tetragonal Ti₂IrGe₂ (P4/mbm) | MS0 | theoretical energy gap 0.00 eV
cubic Ag₃Cd (Pm3̄m), same cell size and shape as Ag₃In | r²SCAN | ν_VRH 0.364 | polycrystalline P-wave velocity 3.464 km s⁻¹ | transverse acoustic velocity vT in polycrystalline form 1.602 km s⁻¹ | Debye temperature (elastic) 203.5 K